We ran r2SCAN+rVV10 on the reaction Ga(C2H5)3(g) → Ga(C2H5)2* + C2H5* (dissociative adsorption; Ga(C2H5)2 goes to the N atom and C2H5 to the Al atom) at two bonded surface atoms (bare Al and bare N) on adsorbate-free AlN(11-20) (1.07 nm² cell) (remark: charges from the smooth valence density) and found that its AIM charge of the reacting N atom in the transition structure is -2.22 e, its AIM charge of the reacting Al atom in the transition structure is 2.39 e, its AIM charge of the reacting Ga atom in the transition structure is 1.34 e and its AIM charge of the reacting C atom in the transition structure is -0.67 e.

We ran r2SCAN+rVV10 on the reaction AlCl3(g) → AlCl2* + Cl* (dissociative adsorption; AlCl2 goes to the N rest atom and Cl to the In adatom) at an adatom and the nearest rest atom (bare In and bare N) on clean InN(000-1) with a 2×2 In-adatom reconstruction (1.30 nm² cell) (remark: the saddle may be that of another motion) and found that its Bader partial charge of the reacting nitrogen atom at the transition state is -1.90 e, its Bader partial charge of the reacting indium atom at the transition state is 1.56 e, its Bader partial charge of the reacting aluminum atom at the transition state is 2.41 e and its Bader partial charge of the reacting chlorine atom at the transition state is -0.61 e.